| Compound | Symmetry | Theory | Remark | Result | experiment |
|---|---|---|---|---|---|
| cubic TlSbO₃ | Fd3̄m, No. 227 | HSE06 | - | calculated band gap 0.67 eV | - |
| Ba4PtHg3 | P4/mmm | r2SCAN+rVV10, from the optical spectrum | - | plasma energy of the free electrons 4.05 eV | - |
| orthorhombic PbS | Cmcm, No. 63 | r2SCAN+rVV10, averaged at 300 K | - | mean hole mass 0.26 mₑ | PbS (halite, Fm-3m): hole mass = 0.1 m_e (density-of-states) |
| BiMg3Br3 | Pm-3m | HSE06 | - | calculated least direct gap 1.72 eV | - |
| tetragonal Ga₂CuAgSe₄ | I4̄, No. 82 | r²SCAN | - | formation energy -0.55 eV per atom | - |
| monoclinic RbB₂F₇ | C2, No. 5 | r2SCAN+rVV10 | - | volume 13.7 Å³ per atom | - |
| rhombohedral Mg₂SbI | R3̄m, No. 166 | HSE06 | - | calculated band gap 0.34 eV | - |
| CaNiAl9 | P63/mmc | r²SCAN | - | magnetic moment 0.00 μB per atom | - |
| rhombohedral LaLi₂I₃ | R3̄m, No. 166 | r2SCAN+rVV10 | - | volume 28.2 Å³ per atom | - |
| orthorhombic WNbK₃O₇ | Cmc2₁, No. 36 | r²SCAN | - | formation energy -2.50 eV per atom | - |
| tetragonal AlAg | P4/nmm, No. 129 | r²SCAN | - | formation energy 0.00 eV per atom | - |
| hexagonal YB₃O₆ | P6̄c2, No. 188 | r²SCAN | without LO-TO splitting | highest zone-center phonon 1535 cm⁻¹ | - |